Relaxed structures from a DFT study of As on Si's site next to Cl on C's site in SiC (P63mc)

They can include metastable forms and reference structures, such as a clean host or a free molecule. Learned potentials proposed many of the starting structures, and made any amorphous part.

A periodic cell (AsC79ClSi79, charge -1, net moment 1 μB), relaxed in HSE06:
160
Lattice="-6.1558 10.6622 0 7.6948 -2.6655 -10.0772 -12.3116 -5.3311 0" pbc="T T T"
Si -0.004 -5.326 -10.075
Si -6.184 -0.004 -10.061
Si -3.073 -0.016 -10.067
Si 0.029 -0.034 -10.069
Si -7.714 2.641 -10.062
Si 1.572 2.659 -10.069
Si 0.003 5.341 -10.064
Si 1.605 -2.676 -10.034
Si 4.564 -2.664 -10.038
Si -1.328 2.539 -9.978
Si -5.062 2.4 -9.881
Si -3.075 6 -9.822
C -6.153 -5.319 -8.196
C -3.077 -5.332 -8.196
C -7.704 -2.666 -8.203
C -4.614 -2.66 -8.198
C -1.536 -2.663 -8.203
C 4.655 -2.633 -8.156
C -9.237 -0.002 -8.188
C -6.168 -0.026 -8.178
C -3.073 0.001 -8.188
C 0.004 0.006 -8.182
C 3.075 0.002 -8.192
C -10.774 2.656 -8.201
C -7.718 2.666 -8.178
C -1.511 2.651 -8.155
C 1.546 2.666 -8.181
C -6.15 5.331 -8.191
C -0.001 5.333 -8.178
C 1.502 -2.633 -8.149
C -4.619 2.655 -8.119
C -3.072 5.307 -8.107
Si -4.62 -6.231 -7.58
Si -6.162 -3.543 -7.58
Si -3.07 -3.549 -7.583
Si -0.003 -3.546 -7.553
Si -7.702 -0.9 -7.555
Si -4.622 -0.885 -7.565
Si -1.532 -0.893 -7.558
Si 4.622 -0.879 -7.558
Si -9.244 1.778 -7.557
Si -6.185 1.757 -7.564
Si 3.083 1.773 -7.559
Si -7.693 4.438 -7.567
Si 1.54 4.444 -7.551
Si -3.076 7.142 -7.617
Si 1.533 -0.883 -7.541
Si -3.073 1.771 -7.543
Si 0.026 1.764 -7.528
Si -4.612 4.442 -7.544
Si -1.536 4.444 -7.54
Si 0.002 7.122 -7.549
C -7.711 -6.216 -5.679
C -9.239 -3.553 -5.665
C -6.18 -3.535 -5.7
C -3.054 -3.539 -5.701
C -10.772 -0.89 -5.656
C -7.701 -0.888 -5.662
C -4.615 -0.868 -5.689
C -1.536 -0.886 -5.663
C 1.536 -0.88 -5.65
C -12.313 1.772 -5.654
C -9.237 1.771 -5.66
C -6.167 1.771 -5.659
C -3.072 1.78 -5.658
C -10.775 4.412 -5.698
C -7.682 4.434 -5.686
C -4.619 4.445 -5.656
C -1.533 4.441 -5.651
C -6.155 7.104 -5.661
C -3.079 7.121 -5.67
C 0.004 1.776 -5.645
Si -6.16 -5.33 -5.093
Si -7.701 -2.664 -5.053
Si -4.616 -2.657 -5.095
Si -1.532 -2.667 -5.052
Si -9.233 5.33 -5.096
Si -3.079 5.347 -5.052
Si -1.55 8 -5.05
Si -10.77 -2.665 -5.031
Si -12.311 0.001 -5.031
Si -9.232 -0.001 -5.034
Si -6.157 0.001 -5.044
Si -3.078 0.001 -5.041
Si -0.001 -0.002 -5.027
Si 3.076 0.001 -5.039
Si -10.774 2.659 -5.048
Si -7.696 2.664 -5.045
Si -4.624 2.668 -5.049
Si -1.538 2.669 -5.029
Si -6.158 5.329 -5.044
Si -4.611 7.995 -5.048
As -10.773 6.222 -3.304
C -7.695 -2.67 -3.163
C -4.615 -2.536 -3.181
C -6.155 0.005 -3.158
C -3.075 0.011 -3.156
C -13.858 2.659 -3.154
C -7.688 2.659 -3.151
C -4.616 2.671 -3.165
C -12.423 5.267 -3.175
C -9.123 5.267 -3.176
C -6.146 5.329 -3.15
C -3.076 5.331 -3.157
C -7.698 7.99 -3.157
C -4.625 7.995 -3.157
C -9.249 -5.333 -3.15
C -10.773 -2.667 -3.145
C -12.308 0.002 -3.144
C -9.229 -0.001 -3.145
C -0.01 -0.002 -3.143
C -10.768 2.67 -3.149
C -1.537 2.669 -3.146
Si -10.785 -4.446 -2.511
Si -7.728 -4.438 -2.514
Si -12.311 -1.775 -2.514
Si -9.233 -1.779 -2.516
Si -6.176 -1.759 -2.511
Si -3.058 -1.755 -2.508
Si -13.855 0.885 -2.519
Si -10.768 0.886 -2.515
Si -7.684 0.886 -2.509
Si -4.617 0.9 -2.525
Si -1.545 0.895 -2.503
Si -15.399 3.548 -2.525
Si -12.323 3.525 -2.513
Si -9.217 3.528 -2.512
Si -6.15 3.552 -2.522
Si -3.079 3.557 -2.524
Si -7.665 6.222 -2.513
Si -4.61 6.22 -2.527
Si -6.158 8.882 -2.518
C -6.214 -1.771 -0.652
C -4.616 0.935 -0.652
C -10.79 -4.449 -0.622
C -12.311 -1.773 -0.625
C -9.238 -1.78 -0.625
C -13.856 0.881 -0.627
C -10.764 0.885 -0.624
C -7.676 0.883 -0.62
C -1.553 0.898 -0.617
C -15.411 3.539 -0.639
C -12.308 3.49 -0.635
C -9.215 3.526 -0.614
C -6.153 3.558 -0.625
C -3.077 3.56 -0.63
C -13.899 6.24 -0.637
Cl -10.776 6.199 -0.555
C -7.667 6.219 -0.613
C -4.611 6.219 -0.63
C -9.17 8.898 -0.648
C -6.159 8.879 -0.625
Si -10.776 -2.67 -0.005
Si -12.312 0.002 -0.006
Si -9.215 -0.001 -0.008
Si -0.022 0 -0.007
Si -4.611 2.674 -0.008
Si -1.54 2.666 -0.006
Si -3.075 5.328 -0.008
Si -4.624 7.994 -0.003

A periodic cell (AsC79ClSi79, charge +2), relaxed in HSE06:
160
Lattice="-6.1558 10.6622 0 7.6948 -2.6655 -10.0772 -12.3116 -5.3311 0" pbc="T T T"
Si 0.002 -5.306 -10.056
Si -1.531 -2.661 -10.072
Si 1.543 -2.657 -10.075
Si -6.18 -0.018 -10.055
Si -3.054 -0.011 -10.056
Si 0.009 0 -10.075
Si -7.722 2.653 -10.055
Si 1.553 2.66 -10.069
Si -1.497 2.649 -10.015
Si -3.071 5.373 -10.016
C -6.158 -5.331 -8.175
C -3.068 -5.329 -8.2
C -7.702 -2.66 -8.2
C -4.609 -2.657 -8.199
C -1.536 -2.664 -8.188
C 1.54 -2.665 -8.187
C 4.614 -2.672 -8.192
C -9.235 -0.001 -8.188
C -6.159 -0.002 -8.183
C -3.075 0.002 -8.185
C -0.001 0.002 -8.187
C 3.066 0.003 -8.2
C -10.772 2.654 -8.201
C -7.697 2.663 -8.183
C -4.621 2.662 -8.199
C -1.529 2.661 -8.154
C 1.543 2.663 -8.18
C -6.153 5.332 -8.186
C -3.078 5.339 -8.155
C 0.001 5.329 -8.19
Si -4.59 -6.239 -7.613
Si -3.072 -3.551 -7.565
Si 0.004 -3.551 -7.554
Si -6.158 -3.52 -7.612
Si -7.7 -0.887 -7.558
Si -4.613 -0.881 -7.56
Si -1.536 -0.886 -7.555
Si 1.531 -0.89 -7.56
Si 4.58 -0.906 -7.608
Si -9.235 1.771 -7.559
Si -6.158 1.775 -7.551
Si 3.075 1.777 -7.564
Si -7.687 4.441 -7.56
Si -4.618 4.441 -7.551
Si 1.538 4.44 -7.558
Si -0.002 7.102 -7.568
Si -3.077 1.777 -7.55
Si 0.01 1.772 -7.541
Si -1.532 4.445 -7.544
Si -3.083 7.114 -7.546
C -7.726 -6.236 -5.698
C -9.237 -3.554 -5.665
C -3.076 -3.554 -5.667
C -6.162 -3.532 -5.702
C -10.771 -0.888 -5.662
C -7.694 -0.89 -5.663
C -4.616 -0.88 -5.673
C -1.54 -0.884 -5.668
C 1.535 -0.889 -5.663
C -12.312 1.772 -5.668
C -9.234 1.778 -5.663
C -6.157 1.776 -5.662
C -3.081 1.78 -5.663
C 0.002 1.776 -5.653
C -10.757 4.425 -5.703
C -7.686 4.44 -5.673
C -4.617 4.437 -5.665
C -1.536 4.443 -5.656
C -6.149 7.106 -5.667
C -3.079 7.108 -5.656
Si -6.164 -5.335 -5.479
Si -7.713 -2.66 -5.056
Si -4.609 -2.651 -5.074
Si 3.057 0.009 -5.057
Si -10.776 2.646 -5.058
Si -9.217 5.33 -5.074
Si -1.539 7.975 -5.056
Si -1.522 -2.657 -5.046
Si -9.234 0 -5.046
Si -6.153 0.001 -5.038
Si -3.073 0.007 -5.037
Si -0.006 0.001 -5.039
Si -7.691 2.667 -5.039
Si -4.618 2.664 -5.035
Si -1.541 2.665 -5.038
Si 1.532 2.669 -5.04
Si -6.147 5.333 -5.037
Si -3.08 5.323 -5.042
Si 0 5.323 -5.04
Si -4.617 7.996 -5.037
C -9.268 -5.337 -3.156
C -7.711 -2.647 -3.155
C -4.642 -2.552 -3.214
C -9.223 0.006 -3.157
C -3.065 0.026 -3.152
C -0.01 0.006 -3.152
C -13.869 2.637 -3.156
C -10.763 2.643 -3.156
Cl -12.329 5.321 -3.196
C -9.147 5.251 -3.214
C -6.124 5.333 -3.153
C -3.08 5.317 -3.154
C -7.653 8.019 -3.177
C -10.776 -2.66 -3.147
C -12.308 -0.003 -3.148
C -6.158 0.005 -3.15
C -7.69 2.662 -3.15
C -4.62 2.662 -3.15
C -1.538 2.673 -3.15
C -4.603 7.998 -3.149
Si -10.822 -4.435 -2.518
Si -12.32 -1.779 -2.519
Si -6.166 -1.753 -2.506
Si -9.26 -1.746 -2.516
Si -3.036 -1.748 -2.516
Si -13.869 0.841 -2.518
Si -10.758 0.851 -2.516
Si -7.683 0.895 -2.516
Si -4.611 0.89 -2.52
Si -1.543 0.902 -2.521
Si -15.402 3.544 -2.502
Si -9.217 3.533 -2.507
Si -3.083 3.544 -2.522
Si -6.149 3.561 -2.52
Si -7.647 6.239 -2.515
Si -4.606 6.217 -2.52
Si -6.141 8.892 -2.528
Si -7.977 -4.29 -2.416
Si -12.318 3.232 -2.415
As -10.076 6.62 -2.25
C -10.777 -4.442 -0.626
C -12.311 -1.775 -0.623
C -9.232 -1.772 -0.626
C -6.153 -1.779 -0.617
C -13.851 0.883 -0.626
C -10.767 0.888 -0.627
C -7.693 0.89 -0.623
C -4.617 0.89 -0.625
C -1.537 0.895 -0.623
C -12.316 3.531 -0.611
C -15.39 3.553 -0.617
C -9.234 3.557 -0.618
C -6.156 3.556 -0.626
C -3.079 3.552 -0.625
C -13.872 6.227 -0.612
C -7.672 6.207 -0.613
C -4.612 6.22 -0.626
C -9.232 8.907 -0.615
C -6.153 8.884 -0.633
C -10.764 6.224 -0.523
Si -10.772 -2.662 -0.007
Si -12.307 0 -0.007
Si -3.078 0.011 -0.002
Si -0.007 -0.008 -0.012
Si -4.623 2.666 -0.013
Si -1.541 2.667 -0.01
Si -12.325 5.322 -0.002
Si -3.085 5.328 -0.01
Si -7.694 7.995 -0.006
Si -4.626 7.991 0.001

A periodic cell (AsC79ClSi79, charge +3, net moment 1 μB), relaxed in HSE06:
160
Lattice="-6.1558 10.6622 0 7.6948 -2.6655 -10.0772 -12.3116 -5.3311 0" pbc="T T T"
Si 0.001 -5.304 -10.051
Si -1.53 -2.661 -10.072
Si 1.543 -2.653 -10.071
Si -6.181 -0.019 -10.053
Si -3.054 -0.013 -10.051
Si 0.013 -0.002 -10.071
Si -7.722 2.652 -10.053
Si 1.554 2.661 -10.071
Si 0.007 5.333 -10.075
Si 3.072 5.326 -10.074
Si -1.484 2.646 -10.016
Si -3.068 5.386 -10.018
C -6.157 -5.331 -8.162
C -3.064 -5.328 -8.199
C -7.702 -2.658 -8.199
C -4.606 -2.656 -8.199
C -1.535 -2.663 -8.188
C 1.54 -2.664 -8.186
C 4.614 -2.677 -8.199
C -9.234 -0.001 -8.187
C -6.156 -0.001 -8.181
C -3.073 0.003 -8.181
C 0 0.002 -8.186
C 3.065 0.004 -8.202
C -10.77 2.654 -8.2
C -7.695 2.665 -8.181
C -4.615 2.665 -8.204
C -1.528 2.664 -8.16
C 1.541 2.666 -8.185
C -6.151 5.334 -8.182
C -3.074 5.337 -8.161
C 0.002 5.33 -8.19
Si -4.582 -6.241 -7.614
Si -6.156 -3.513 -7.614
Si -3.07 -3.55 -7.571
Si 0.004 -3.549 -7.553
Si -7.7 -0.885 -7.558
Si -4.612 -0.88 -7.56
Si -1.533 -0.887 -7.553
Si 1.532 -0.889 -7.56
Si 4.575 -0.91 -7.614
Si -9.233 1.77 -7.558
Si -6.156 1.776 -7.554
Si -3.074 1.778 -7.552
Si 3.075 1.778 -7.567
Si -7.686 4.442 -7.56
Si -4.615 4.443 -7.553
Si 1.54 4.441 -7.557
Si 0 7.103 -7.568
Si 0.012 1.773 -7.542
Si -1.529 4.446 -7.544
Si -3.082 7.114 -7.547
C -7.73 -6.239 -5.706
C -9.236 -3.553 -5.667
C -3.073 -3.552 -5.669
C -6.157 -3.527 -5.697
C -10.77 -0.888 -5.662
C -7.693 -0.889 -5.663
C -4.614 -0.881 -5.667
C -1.539 -0.886 -5.664
C 1.536 -0.889 -5.663
C -12.311 1.774 -5.668
C -9.232 1.779 -5.663
C -6.154 1.777 -5.664
C -3.079 1.782 -5.665
C 0.003 1.777 -5.655
C -10.75 4.427 -5.698
C -7.686 4.441 -5.668
C -4.614 4.437 -5.667
C -1.535 4.444 -5.657
C -6.151 7.109 -5.662
C -3.079 7.107 -5.657
Si -6.165 -5.336 -5.525
Si -7.714 -2.658 -5.059
Si -4.601 -2.651 -5.086
Si 3.056 0.01 -5.06
Si -10.774 2.645 -5.06
Si -9.213 5.337 -5.086
Si -1.539 7.974 -5.058
Si -1.524 -2.658 -5.045
Si -9.233 0 -5.048
Si -6.155 0.003 -5.042
Si -3.071 0.011 -5.044
Si -0.004 0.002 -5.04
Si -7.69 2.665 -5.042
Si -4.615 2.665 -5.037
Si -1.538 2.667 -5.039
Si 1.533 2.67 -5.041
Si -6.142 5.333 -5.045
Si -3.077 5.324 -5.043
Si 0.002 5.323 -5.041
Si -4.615 7.998 -5.038
C -9.274 -5.336 -3.157
C -7.702 -2.647 -3.156
C -4.609 -2.558 -3.192
C -9.222 0.007 -3.158
C -6.154 0.002 -3.151
C -3.067 0.035 -3.156
C -0.016 0 -3.152
C -13.873 2.632 -3.156
C -10.759 2.65 -3.156
C -7.69 2.666 -3.152
C -4.618 2.663 -3.151
C -1.537 2.674 -3.15
Cl -12.385 5.288 -3.226
C -9.136 5.283 -3.192
C -6.118 5.327 -3.158
C -3.081 5.315 -3.155
C -7.679 8.004 -3.158
C -10.774 -2.662 -3.147
C -12.306 -0.001 -3.148
C -4.61 7.997 -3.15
Si -10.826 -4.437 -2.518
Si -12.318 -1.778 -2.517
Si -9.26 -1.744 -2.515
Si -6.171 -1.747 -2.496
Si -3.024 -1.71 -2.516
Si -13.87 0.837 -2.518
Si -10.756 0.85 -2.516
Si -7.685 0.894 -2.515
Si -4.615 0.896 -2.518
Si -1.538 0.909 -2.518
Si -15.405 3.544 -2.5
Si -9.213 3.525 -2.496
Si -3.081 3.544 -2.519
Si -6.145 3.555 -2.519
Si -7.608 6.231 -2.514
Si -4.6 6.218 -2.519
Si -6.145 8.89 -2.52
Si -7.995 -4.282 -2.41
Si -12.321 3.213 -2.41
As -10.26 6.514 -2.32
C -10.776 -4.442 -0.626
C -12.31 -1.775 -0.621
C -9.23 -1.772 -0.627
C -6.151 -1.778 -0.614
C -13.85 0.885 -0.626
C -10.765 0.89 -0.626
C -7.691 0.891 -0.624
C -4.616 0.89 -0.627
C -1.537 0.894 -0.621
C -12.312 3.533 -0.611
C -15.389 3.554 -0.616
C -9.232 3.558 -0.614
C -6.156 3.557 -0.628
C -3.077 3.553 -0.622
C -13.869 6.229 -0.611
C -7.68 6.216 -0.622
C -4.613 6.221 -0.627
C -9.229 8.895 -0.626
C -6.153 8.884 -0.629
C -10.747 6.233 -0.528
Si -10.77 -2.662 -0.008
Si -12.306 0.001 -0.007
Si -3.077 0.01 -0.006
Si -0.005 -0.006 -0.009
Si -4.621 2.668 -0.012
Si -1.54 2.668 -0.006
Si -12.329 5.32 -0.001
Si -3.084 5.328 -0.009

A periodic cell (AsC79ClSi79, charge +2), relaxed in HSE06:
160
Lattice="-6.1558 10.6622 0 7.6948 -2.6655 -10.0772 -12.3116 -5.3311 0" pbc="T T T"
Si -0.018 -5.318 -10.058
Si 1.528 -2.623 -10.069
Si 4.635 -2.616 -10.073
Si -6.193 -0.039 -10.074
Si -3.078 -0.018 -10.058
Si 0.03 -0.027 -10.068
Si -7.749 2.656 -10.073
Si 1.589 2.66 -10.068
Si 0.017 5.343 -10.053
Si 3.072 5.33 -10.075
Si -4.91 2.499 -9.949
Si -1.251 2.503 -9.948
Si -3.076 5.665 -9.949
C -6.157 -5.328 -8.198
C -3.077 -5.33 -8.198
C -7.701 -2.662 -8.204
C -4.617 -2.66 -8.198
C -1.532 -2.659 -8.203
C 1.539 -2.658 -8.184
C 4.617 -2.661 -8.191
C -9.237 0 -8.189
C -6.167 -0.001 -8.192
C -3.075 0 -8.188
C 0.004 0.001 -8.183
C 3.075 0.005 -8.194
C -10.777 2.661 -8.203
C -7.704 2.66 -8.191
C -4.634 2.658 -8.155
C -1.524 2.66 -8.153
C 1.544 2.666 -8.183
C -6.157 5.337 -8.188
C -3.077 5.349 -8.154
C 0.004 5.335 -8.18
Si -4.619 -6.227 -7.578
Si -6.165 -3.546 -7.578
Si -3.07 -3.547 -7.578
Si -0.004 -3.545 -7.552
Si -7.704 -0.895 -7.555
Si -4.623 -0.885 -7.566
Si -1.536 -0.893 -7.552
Si 4.612 -0.881 -7.568
Si -9.246 1.775 -7.555
Si 3.087 1.777 -7.554
Si -7.698 4.44 -7.566
Si 0.003 7.118 -7.552
Si 1.544 -0.882 -7.547
Si -6.194 1.757 -7.519
Si -3.078 1.757 -7.541
Si 0.035 1.761 -7.514
Si 1.546 4.444 -7.547
Si -4.637 4.456 -7.541
Si -1.518 4.457 -7.538
Si -3.077 7.149 -7.516
C -7.714 -6.227 -5.69
C -9.236 -3.553 -5.66
C -6.182 -3.537 -5.699
C -3.052 -3.537 -5.699
C -10.773 -0.888 -5.659
C -7.699 -0.887 -5.661
C -4.618 -0.866 -5.691
C -1.538 -0.883 -5.661
C 1.535 -0.886 -5.659
C -12.315 1.777 -5.66
C -9.236 1.776 -5.661
C -3.076 1.783 -5.662
C -10.774 4.415 -5.699
C -7.678 4.434 -5.691
C -4.614 4.443 -5.663
C -1.538 4.445 -5.661
C -6.153 7.111 -5.662
C -6.162 1.776 -5.648
C 0.004 1.777 -5.643
C -3.08 7.113 -5.646
Si -6.166 -5.334 -5.106
Si -4.617 -2.654 -5.106
Si -9.227 5.329 -5.106
Si -10.767 -2.662 -5.031
Si -7.699 -2.663 -5.048
Si -1.537 -2.662 -5.049
Si -12.309 0.003 -5.037
Si -9.234 0.002 -5.039
Si -6.157 -0.004 -5.043
Si -3.081 0.001 -5.046
Si -0.001 -0.002 -5.031
Si 3.076 0 -5.045
Si -13.85 2.673 -5.041
Si -10.774 2.665 -5.048
Si -7.701 2.67 -5.043
Si -4.619 2.667 -5.037
Si -1.538 2.669 -5.033
Si -6.158 5.332 -5.047
Si -3.077 5.332 -5.035
Si -4.621 8.002 -5.033
As -10.774 6.222 -3.344
C -9.248 -5.333 -3.152
C -4.616 -2.538 -3.179
C -12.31 0.004 -3.151
C -6.157 0.009 -3.152
C -3.075 0.015 -3.154
C -13.86 2.659 -3.15
C -7.689 2.663 -3.152
C -4.616 2.668 -3.152
C -1.537 2.673 -3.151
C -12.422 5.27 -3.178
C -9.125 5.272 -3.178
C -6.144 5.33 -3.155
C -3.077 5.329 -3.153
C -10.771 -2.663 -3.147
C -7.69 -2.667 -3.141
C -9.234 0.002 -3.149
C -0.006 -0.001 -3.147
C -10.774 2.674 -3.141
C -7.701 7.995 -3.143
C -4.622 7.998 -3.148
Si -10.783 -4.441 -2.526
Si -7.729 -4.442 -2.524
Si -12.309 -1.772 -2.522
Si -9.237 -1.774 -2.52
Si -6.17 -1.75 -2.523
Si -3.063 -1.747 -2.525
Si -13.853 0.882 -2.527
Si -10.773 0.888 -2.522
Si -7.695 0.891 -2.532
Si -4.617 0.895 -2.525
Si -1.537 0.9 -2.527
Si -12.33 3.529 -2.523
Si -9.22 3.532 -2.523
Si -15.397 3.553 -2.525
Si -6.152 3.555 -2.526
Si -3.077 3.555 -2.522
Si -7.663 6.221 -2.524
Si -4.609 6.221 -2.528
Si -6.156 8.887 -2.519
C -10.788 -4.438 -0.631
C -12.309 -1.772 -0.63
C -9.233 -1.775 -0.626
C -6.172 -1.756 -0.618
C -13.852 0.877 -0.633
C -10.772 0.893 -0.628
C -7.698 0.889 -0.634
C -4.617 0.894 -0.626
C -1.533 0.901 -0.632
C -12.323 3.529 -0.617
C -9.226 3.534 -0.618
C -15.397 3.553 -0.628
C -6.154 3.556 -0.627
C -3.078 3.555 -0.63
C -13.881 6.226 -0.618
Cl -10.774 6.221 -0.6
C -7.667 6.227 -0.617
C -4.606 6.224 -0.633
C -9.215 8.908 -0.619
C -6.159 8.884 -0.626
Si -13.847 -2.654 -0.005
Si -10.778 -2.662 -0.004
Si -12.311 -0.002 -0.004
Si -9.236 0.001 -0.005
Si -0.007 0 -0.006
Si -4.61 2.673 -0.001
Si -3.077 5.326 -0.007

A periodic cell (AsC79ClSi79, charge +1, net moment 1 μB), relaxed in HSE06:
160
Lattice="-6.1558 10.6622 0 7.6948 -2.6655 -10.0772 -12.3116 -5.3311 0" pbc="T T T"
Si 0.001 -5.31 -10.063
Si -1.531 -2.662 -10.072
Si -7.717 2.654 -10.064
Si 1.553 2.662 -10.071
Si -6.175 -0.019 -10.047
Si -3.06 -0.013 -10.047
Si -1.5 2.649 -10.019
Si -3.072 5.373 -10.02
C -6.158 -5.327 -8.19
C -3.07 -5.327 -8.201
C -7.705 -2.66 -8.197
C -4.609 -2.657 -8.201
C -1.533 -2.664 -8.185
C 1.54 -2.664 -8.19
C 4.614 -2.667 -8.193
C -9.235 0 -8.193
C -6.163 -0.001 -8.174
C -3.071 0.002 -8.176
C 0 0.003 -8.189
C 3.067 0.005 -8.202
C -10.772 2.658 -8.202
C -7.695 2.665 -8.189
C -4.62 2.666 -8.198
C -1.529 2.662 -8.157
C 1.543 2.665 -8.182
C -6.152 5.333 -8.188
C -3.078 5.341 -8.159
C 0 5.332 -8.192
Si -4.598 -6.231 -7.609
Si 0.005 -3.552 -7.554
Si -6.159 -3.523 -7.611
Si -3.073 -3.549 -7.566
Si -7.703 -0.886 -7.555
Si -4.614 -0.881 -7.559
Si -1.533 -0.887 -7.552
Si 1.533 -0.888 -7.562
Si 4.589 -0.898 -7.606
Si -9.233 1.772 -7.562
Si -6.157 1.778 -7.552
Si 3.074 1.778 -7.563
Si -7.688 4.442 -7.564
Si -4.617 4.442 -7.551
Si 1.539 4.443 -7.56
Si -0.001 7.106 -7.565
Si -3.078 1.779 -7.549
Si 0.01 1.774 -7.543
Si -1.533 4.447 -7.547
Si -3.082 7.116 -7.547
C -7.723 -6.228 -5.704
C -9.238 -3.552 -5.665
C -3.076 -3.55 -5.668
C -6.164 -3.528 -5.707
C -10.769 -0.886 -5.667
C -7.697 -0.886 -5.662
C -4.616 -0.878 -5.672
C -1.538 -0.883 -5.666
C 1.536 -0.888 -5.665
C -12.312 1.777 -5.668
C -9.231 1.779 -5.672
C -6.157 1.779 -5.662
C -3.081 1.781 -5.662
C 0.002 1.778 -5.655
C -10.764 4.436 -5.704
C -7.687 4.442 -5.675
C -4.616 4.44 -5.664
C -1.538 4.444 -5.662
C -6.149 7.107 -5.667
C -3.08 7.109 -5.662
Si -6.167 -5.327 -5.41
Si -7.712 -2.656 -5.055
Si -4.613 -2.65 -5.075
Si 3.06 0.009 -5.055
Si -10.77 2.654 -5.056
Si -9.221 5.331 -5.075
Si -1.544 7.985 -5.053
Si -1.522 -2.656 -5.046
Si -9.237 0.004 -5.039
Si -6.156 0.003 -5.039
Si -3.074 0.007 -5.036
Si -0.004 0.003 -5.038
Si -7.694 2.668 -5.039
Si -4.618 2.667 -5.035
Si -1.541 2.669 -5.037
Si 1.533 2.673 -5.039
Si -6.147 5.333 -5.036
Si -3.077 5.328 -5.036
Si 0.001 5.323 -5.042
Si -4.614 7.996 -5.036
C -9.271 -5.33 -3.157
C -7.714 -2.642 -3.157
C -4.643 -2.55 -3.216
C -12.308 -0.023 -3.166
C -9.23 0.005 -3.153
C -6.16 0.007 -3.15
C -3.066 0.024 -3.152
C -0.009 0.008 -3.152
C -13.901 2.641 -3.181
C -10.725 2.644 -3.184
C -7.685 2.664 -3.15
C -1.54 2.669 -3.151
Cl -12.346 5.318 -3.2
C -9.141 5.258 -3.216
C -6.123 5.334 -3.153
C -3.073 5.316 -3.151
C -7.653 8.022 -3.178
C -10.775 -2.662 -3.149
C -4.619 2.662 -3.15
C -4.607 7.999 -3.149
Si -10.815 -4.432 -2.519
Si -12.319 -1.78 -2.529
Si -6.17 -1.754 -2.512
Si -3.038 -1.753 -2.516
Si -9.259 -1.744 -2.519
Si -13.842 0.862 -2.516
Si -10.784 0.873 -2.514
Si -7.692 0.894 -2.519
Si -4.612 0.89 -2.522
Si -1.543 0.902 -2.523
Si -15.396 3.546 -2.514
Si -9.221 3.533 -2.518
Si -3.082 3.549 -2.525
Si -6.148 3.561 -2.523
Si -7.648 6.242 -2.516
Si -4.599 6.216 -2.523
Si -6.14 8.893 -2.53
Si -7.948 -4.302 -2.437
Si -12.314 2.976 -2.334
As -10.083 6.619 -2.255
C -10.777 -4.441 -0.627
C -12.311 -1.774 -0.631
C -9.231 -1.773 -0.627
C -6.154 -1.777 -0.621
C -13.858 0.881 -0.62
C -10.76 0.885 -0.62
C -7.692 0.891 -0.624
C -4.617 0.891 -0.627
C -1.537 0.895 -0.626
C -12.316 3.531 -0.584
C -15.387 3.553 -0.622
C -9.237 3.557 -0.621
C -6.156 3.557 -0.628
C -3.081 3.552 -0.627
C -13.87 6.228 -0.62
C -7.673 6.209 -0.613
C -4.612 6.221 -0.628
C -9.232 8.909 -0.615
C -6.153 8.886 -0.634
C -10.765 6.226 -0.523
Si -10.773 -2.66 -0.01
Si -12.307 0.005 -0.012
Si -6.153 0.009 -0.001
Si -3.077 0.013 -0.002
Si -0.006 -0.005 -0.012
Si -7.689 2.667 -0.001
Si -4.623 2.667 -0.014
Si -1.54 2.67 -0.017
Si -12.326 5.318 -0.009
Si -3.086 5.328 -0.008
Si -7.694 7.997 -0.007
Si -4.621 7.993 -0.005
